DFT results

Ag3InP2O8 (C2/m), +3% biaxial strain in the (001) plane, other dimensions held by DSH -> calculated E_gap 4.26 eV
Zn4CuAg (C2/m), biaxially strained by -1.5% in the (100) plane by r2SCAN meta-GGA -> a 9.136 angstrom, cell parameter along the b axis 3.358 angstrom, c-axis lattice parameter 5.702 angstrom, crystal density 8.648 g cm⁻³, avg. NN distance rNN 2.601 angstrom, shortest Zn–neighbor distance in the first coordination shell 2.578 angstrom
Al3Sc5 (I4/mcm) by GAM -> calculated E_gap 0.00 eV
Sc4Sb2PS (P4/mmm) by HSE06 hybrid DFT -> heat of formation -1.40 eV per atom
BiCdAsO5 (P-1) by HSE06 hybrid DFT -> crystal density 6.625 g cm⁻³, avg. NN distance rNN 1.860 angstrom, a 5.537 angstrom, cell parameter along the b axis 7.030 angstrom, c-axis lattice parameter 7.109 angstrom, Cd-site bond length averaged over the 6 nearest neighbours 2.336 angstrom
BaCoBi2 (Cmcm), no spin by N12 -> calculated E_gap 0.00 eV
GaAlLa2O6 (R-3) by HSE12s -> onset of the high-absorption region (α ≥ 10/μm) 6.601 eV, R at 589 nm 11.48 %, n at 589 nm 2.025, absorption index k at 589 nm 0.000, n at 193 nm 2.647, absorption index k at 193 nm 0.026
Mn3CaSiGe3O12 (R-3) by PET-OMat-S (machine-learned potential) (remark: not the ground state) -> bulk modulus B 188 GPa
La2LuYO6 (P-3m1) by SCAN -> cell volume per atom 16.6 Å3/atom
As4SO7 (P-1), under 6 GPa by SOGGA -> average electron effective mass 1.60 m0
Na2CaBe2F8 (R-3m) by r2SCAN meta-GGA -> calculated E_gap 8.18 eV
MnPb4Se2Te3 (I4mm), biaxially strained by -2.4% in the (001) plane by MACE-MPA-0 (machine-learned potential) (remark: not the ground state) -> strain energy per atom 11.13 meV/atom, direction-averaged in-plane stress σip (positive for tension) -2.187 GPa
SnAgSr2 (P21/m) by PET-OMat-S (machine-learned potential) -> modulus of rigidity (Hill average) 14.24 GPa, modulus of elasticity (Hill average) 36.28 GPa, isotropic Poisson ratio (VRH) 0.274, aggregate compressional wave velocity VP 3.061 km/s, transverse sound velocity vt of the polycrystalline aggregate 1.707 km/s, Debye characteristic temperature from elastic data 174.4 K
C12H16CdN2S8 (C2/m), biaxially strained by -0.8% in the (010) plane by DFT-LDA -> average electron effective mass 1.55 m0
Pb2Pd2Nd (I4/mmm) by mBEEF (remark: not the ground state) -> cell volume per atom 24.9 Å3/atom
C26H17F2NO4 (P-1), under 4 GPa by rVV10 (remark: without LO-TO splitting) -> highest optical phonon frequency at Γ 3227 cm^-1
Al5GaInP7 (R3m) by PET-OMat-S (machine-learned potential) -> elastic constant C44 39.49 GPa, isotropic Poisson ratio (VRH) 0.259, empirical-model Hv 6.738 GPa, aggregate compressional wave velocity VP 6.826 km/s, transverse sound velocity vt of the polycrystalline aggregate 3.893 km/s, Debye characteristic temperature from elastic data 462.5 K
SiNH6F (R3m), under 1 GPa by r2SCAN+D3(BJ) -> onset of the high-absorption region (α ≥ 10/μm) 7.111 eV, R at 589 nm 5.225 %, n at 589 nm 1.593, absorption index k at 589 nm 0.000, n at 193 nm 1.922, absorption index k at 193 nm 0.022
Sc3S4 (Cmmm) by LDA+SOC -> N(E) within ~0.2 eV of EF 0.279 states/eV per atom
Zr2HfS3Te3 (Cm), under 1.5 GPa by r2SCAN+D3(BJ) -> maximum distance from Hf to its first-shell neighbors 2.504 angstrom, volumetric strain -4.608 %
face-centered cubic zirconium by DFT (PBEsol) -> N(E) within ~0.2 eV of EF 1.424 states/eV per atom, Fermi-surface average of vF 5.105 10⁵ m/s, modulus of rigidity (Hill average) 31.51 GPa, modulus of elasticity (Hill average) 85.20 GPa, isotropic Poisson ratio (VRH) 0.352, aggregate compressional wave velocity VP 4.501 km/s [measured: Zr (P63/mmc): longitudinal speed of sound = 4.65 km/s (polycrystal, 293 K); Zr (alpha, hcp, P63/mmc): Poisson's ratio = 0.34; Zr (hcp, P63/mmc): Young's modulus = 94.5 GPa (average); Zr (hexagonal, P63/mmc): shear modulus = 33 GPa]
cobalt mononitride (CoN) (P63mc) by RPA@r2SCAN -> heat of formation 0.37 eV per atom
Ni9Co2Fe (P4/mmm), under 8 GPa by DFT (PBEsol) -> volumetric strain -3.167 %
Pb4SnS5 (R-3m), +2.25% shear strain between [11-20] and [1-100] by DFT (PBEsol) -> strain energy per atom 1.416 meV/atom, shearing stress 0.795 GPa